Simulation summary

[RPBE] rock salt SrTe, (110) face, 7.1 Å thick film (remark: doubtful: it includes the strain energy of another functional's geometry): surface energy = 0.53 J/m²